Q: What does PBEsol ΔSCF on r2SCAN+rVV10 geometries give for a C atom (in C6H8N, which has no bond to the surface; bonded to 2 C and N) of reacted aniline (turned into C6H8N (with H from the slab, with no bond to the surface)) on hydroxylated (0001)-oriented α-Al2O3 slab with 5.1 singly coordinated and 5.1 bridging OH groups per nm² (θ = 0.73 nm⁻²) (remark: other products may be lower)?
A: The E_B(C 1s) (adsorbate-free surface E_vac = 0, calibrated to one experimental line) is 292.23 eV.

Task: estimate the r2SCAN ΔSCF on r2SCAN+rVV10 geometries result for a C atom (in C4H12NSi; bonded to 3 H and N; one of 2 alike) of reacted SiMe3(NMe2) (split into C4H12NSi (on C) and CH3 (on C)) on bare diamond(100), with symmetric dimers (2×1) (coverage 0.99 per nm²) (remark: its lab check passed, but had no case like this; other products may be lower).
Answer: E_B(C 1s) (adsorbate-free surface E_vac = 0, calibrated to one experimental line) 291.01 eV, C 1s BE shift from the substrate signal 0.06 eV, initial-state C 1s chemical shift referenced to the substrate signal -0.94 eV and final-state contribution to the C 1s core-level shift relative to the substrate peak 1.00 eV

Task: estimate the PBEsol ΔSCF on r2SCAN+rVV10 geometries result for a C atom (bonded to H, C and N; 2.3 Å above the adsorbate-free surface's top heavy atom) of intact adsorbed imidazole on (001)-oriented anatase TiO2 after surface hydroxylation (4.7 × 10¹⁴ terminal OH groups/cm²) (θ = 0.78 nm⁻²) (remark: the real surface's full reconstruction is left out).
Answer: E_B(C 1s) (adsorbate-free surface E_vac = 0, calibrated to one experimental line) 291.54 eV

Q: What does PBEsol ΔSCF on r2SCAN+rVV10 geometries give for a C atom (in C9H17N2Zr; bonded to 3 H and N; one of 4 alike) of the adsorbed product of the step O-H* + ZrCp(NMe2)3 → O-Zr(C5H5)(NMe2)2* + HNMe2 on hydroxylated β-Ga2O3(010), with 5.8 terminal OH and 5.8 bridging OH per nm² (coverage 0.73 per nm²) (remark: its lab check passed, but had no case like this; the product may have lower forms)?
A: The E_B(C 1s) (adsorbate-free surface E_vac = 0, calibrated to one experimental line) is 290.30 eV.

Q: What does r2SCAN ΔSCF on r2SCAN+rVV10 geometries give for a C atom (bonded to 2 H and 2 C; C-C 1.49 to 1.53 Å) of intact adsorbed Ru(EtCp)2 on clean β-Si3N4(0001) surface (θ = 0.67 nm⁻²) (remark: its lab check passed, but had no case like this; the surface is metastable, as it has a lower form; partly dissociated, with a bond stretched by over 18%)?
A: The E_B(C 1s) (adsorbate-free surface E_vac = 0, calibrated to one experimental line) is 290.77 eV.

Q: What does PBEsol ΔSCF on r2SCAN+rVV10 geometries give for a C atom (in C4H11GaN2; bonded to 2 H and N) of the adsorbed product of the step O-Ga(NMe2)2* + H → O-Ga(NMe2)(NMeCH2)* + H2 (earlier: Ga(NMe2)3 monomer binds at O-H and loses NMe2 as HNMe2) on (101) surface of α-cristobalite SiO2 with a single-silanol density of 4.9 nm⁻² (θ = 0.61 nm⁻²) (remark: its lab check passed, but had no case like this; the product may have lower forms)?
A: The E_B(C 1s) (adsorbate-free surface E_vac = 0, calibrated to one experimental line) is 290.29 eV.

Q: What does PBEsol ΔSCF on r2SCAN+rVV10 geometries give for a C atom (in C2H5Zn; bonded to 2 H, C and Zn) of the adsorbed product of the step Ge-H* + ZnEt2 → Ge-ZnEt* + C2H6 on Ge(100)-(2×1) with the dangling bond of every dimer atom saturated by one H (θ = 0.78 nm⁻²) (remark: its lab check passed, but had no case like this; the product may have lower forms)?
A: The E_B(C 1s) (adsorbate-free surface E_vac = 0, calibrated to one experimental line) is 288.52 eV.

Q: What does PBEsol ΔSCF on r2SCAN+rVV10 geometries give for a C atom (in C4H10AlO; bonded to 3 H and Al) of the adsorbed product of the step AlMe2(OiPr) → AlMe(OiPr)* + Me* on bare (10-10) facet of hexagonal wurtzite ZnO (θ = 0.75 nm⁻²) (remark: its lab check passed, but had no case like this; the product may have lower forms)?
A: The E_B(C 1s) (adsorbate-free surface E_vac = 0, calibrated to one experimental line) is 288.77 eV.